Computed values

| crystal | symmetry | theory | remark | density of states within about 0.4 eV of the Fermi energy [states/eV per atom] |
|---|---|---|---|---|
| ordered Sc4.5Al1.5N | P-3m1 | DFT (LDA) | doubtful: the average over energy may be far from the value at the Fermi level itself, and can even change the other way | 0.780 |